r2SCAN+U shifted to the HSE06 gap gives MnV5(PO4)6 (P1, no. 1) a computed onset above band gap of 0.02 eV, an onset of direct absorption at 10 per μm of 0.83 eV, a direct absorption at 589 nm of 1.8 per μm and an efficiency of an ideal solar cell 0.5 μm thick by direct absorption of 19.9 %. r²SCAN gives Pa2Ru6P (Fm-3m, no. 225) a plasma frequency of 4.87 eV, a rms Fermi velocity of 5.55 ×10⁵ m/s and a resistivity times mean free path of 11.9 ×10⁻¹⁶ Ω m². HSE06 predicts that K2LiAgCl4 (Imma, no. 74) has a computed least direct gap of 4.78 eV and a computed band gap with spin-orbit coupling of 4.62 eV. r²SCAN predicts that Zn5Ga8Al (I-4, no. 82) has an interband ε2 (0.5 eV) of 146, an interband ε2 (0.75 eV) of 117, an interband ε2 (1 eV) of 112, an interband ε2 (1.25 eV) of 97, an interband ε2 (1.5 eV) of 78 and an interband ε2 (2 eV) of 41. r2SCAN+U predicts that UMoO5 (Pcca) has an elastic constant (C11) of 316 GPa, an elastic constant (C12) of 62.8 GPa, an elastic constant (C13) of 130 GPa, an elastic constant (C22) of 348 GPa, an elastic constant (C23) of 56.2 GPa and an elastic constant (C33) of 319 GPa. r²SCAN predicts that tripotassium sodium diselenate (C2/c, no. 15) has an electron effective mass of 0.58 electron masses. r²SCAN predicts that CaLaZn4 (Imm2, no. 44) has an electrons per atom (filled shells, La 5d) of 3.1, a band centre from the Fermi level (filled shells, La 5d) of -1.83 eV, an electrons per atom (filled shells, La 4f) of 0.2, a band centre from the Fermi level (filled shells, La 4f) of -1.10 eV, an electrons per atom (filled shells, Zn 3d) of 10 and a band centre from the Fermi level (filled shells, Zn 3d) of -7.23 eV. r²SCAN predicts that CoNi2InB (P4/mmm) has a states at the Fermi level of 0.42 per eV per atom. r2SCAN+rVV10 predicts that RbTlPuSe3 (P21/m) has an electrons per atom (filled shells, Pu 5f) of 5.1, a band centre from the valence band top (filled shells, Pu 5f) of -1.33 eV, an electrons per atom (filled shells, Se 4p) of 4.5 and a band centre from the valence band top (filled shells, Se 4p) of -1.74 eV. r²SCAN gives Ca8IrPd2 (C2/m, no. 12) a resistivity times mean free path along worst axis of 32.0 ×10⁻¹⁶ Ω m². r2SCAN+rVV10 shifted to the HSE06 gap gives LiTmIn2Cl6 (P21/c, no. 14) (remark: 4f levels left out) an onset of direct absorption at 1 per μm of 4.32 eV, a computed onset above band gap of 0.06 eV, an onset of direct absorption at 10 per μm of 4.61 eV, a direct absorption at 589 nm of 0.00 per μm and an efficiency of an ideal solar cell 0.5 μm thick by direct absorption of 0.0 %. r2SCAN+U+rVV10 predicts that Cs2CuZnCl6 (I4/mmm, no. 139) has an energy above hull of 30 meV/atom and a density of 3.91 g/cm³.